Computed values

According to harmonic transition-state theory on r²SCAN+rVV10//rev-vdW-DF2, decomposition of adsorbed HCOOH to adsorbed HCO and adsorbed OH on Mo(110) with 7.1 preadsorbed F atoms per nm² (simulation cell of 1.12 nm² in the surface plane) (remark: the same calculation in rev-vdW-DF2 missed its lab check on clean surfaces' barriers; the layer rearranges into a higher form than its reference, and a lower one may exist; the barrier may be too high, as the path starts above the reactants' lowest state) has a 200 °C forward rate constant, log10(k/s⁻¹) of 7.2, a 300 °C forward rate constant, log10(k/s⁻¹) of 8.3, a 400 °C forward rate constant, log10(k/s⁻¹) of 9.1 and a common logarithm of the rate constant of the back reaction in s⁻¹ per site, at 300 °C and unit coverages of -3.0.
According to harmonic transition-state theory on RPBE//rev-vdW-DF2, the reaction CH2CH2CHC* → CHCH2CHC* + H* on Ru(0001) has a 200 °C forward rate constant, log10(k/s⁻¹) of 9.5, a 300 °C forward rate constant, log10(k/s⁻¹) of 10.1, a 400 °C forward rate constant, log10(k/s⁻¹) of 10.6 and a common logarithm of the rate constant of the back reaction in s⁻¹ per site, at 300 °C and unit coverages of 6.9.
At the harmonic transition-state theory on RPBE//rev-vdW-DF2 level, CFO* → CO* + F* on Rh(211) (remark: the saddle is mainly another motion than the bond's breaking) shows a 200 °C forward rate constant, log10(k/s⁻¹) of 10.3, a 300 °C forward rate constant, log10(k/s⁻¹) of 10.8, a 400 °C forward rate constant, log10(k/s⁻¹) of 11.2 and a common logarithm of the rate constant of the back reaction in s⁻¹ per site, at 300 °C and unit coverages of -0.1.